Calculated properties

Task: estimate the HSE06 result for the (100) facet of K2NiF4-type Rb2CdCl4 (d_slab = 13.0 Å).
Answer: electron affinity χ 2.54 eV

Task: estimate the revPBE result for neutral interstitial Cu (Cu_{i}) in LaYNb2O8 [C2] (24-atom host supercell, chemical potentials taken from the elemental phases) (remark: doubtful: it includes the strain energy of another functional's geometry).
Answer: formation enthalpy 4.08 eV

Q: What does AM05 give for a (001) film of TaW2 (about 14 Å thick ({110} on the underlying cubic axes), with Mo for the outermost W)?
A: The calculated bandgap energy is 0.00 eV.

Q: What does r2SCAN give for a neutral vacancy on the Ge sublattice (V_{Ge}) in ordered TiSi0.5Ge0.5 [P-6m2] (36-atom host supercell, chemical potentials taken from the elemental phases) (remark: doubtful: it includes the strain energy of another functional's geometry)?
A: The formation enthalpy is 2.65 eV.

Q: What does revTPSS give for neutral interstitial O (O_{i}) in Ti2C [Fd-3m] (carbon-rich, 24 atoms/cell) (remark: doubtful: it includes the strain energy of another functional's geometry)?
A: The formation enthalpy is -5.93 eV.

Task: estimate the PBE+D3(BJ) result for a 2D slab of W2MoS4Se2 [Cm] (1L nanosheet).
Answer: energy of cleavage 0.55 J/m2

Task: estimate the PBE result for a neutral vacancy on the Zn sublattice (V_{Zn}) in ordered Cd0.75Zn0.25Te [P3m1] (32-atom host supercell, chemical potentials taken from the elemental phases).
Answer: formation enthalpy 2.25 eV

Q: What does rev-vdW-DF2 give for I at the Te position (I_{Te}) (site 2 of 4) in GeBi4Te7 [P-3m1] (substituted fraction x = 1/21) (remark: doubtful)?
A: The substitution energy is -0.02 eV.